DFT results

According to BEEF-vdW on rev-vdW-DF2 geometries, an ordered monolayer of the thiol C6H5F9S (R-SH → RS* + H*, R = 1H,1H,2H,2H-perfluorohexyl, H* on a surface anion) on TiO2 (anatase, (101) surface, no adsorbates) (areal density 2.07 nm⁻², 2-molecule supercell) (remark: not checked against measurements; protons moved, so the layer isn't quite the equation's product) has a reaction energy per molecule (from the uncoated surface and the gas, negative if favourable) of -1.02 eV.
At the BEEF-vdW on rev-vdW-DF2 geometries level, an ordered monolayer of the silanetriol C10H7F17O3Si (O-H* + R-Si(OH)3 → O-Si(OH)2R* + H2O, R = 1H,1H,2H,2H-perfluorodecyl) on Si(111), with one OH on each top Si atom (2.61 molecules per nm², 1 per cell) (remark: not checked against measurements; the silanes aren't cross-linked) shows a reaction energy per molecule (from the uncoated surface and the gas, negative if favourable) of -1.50 eV.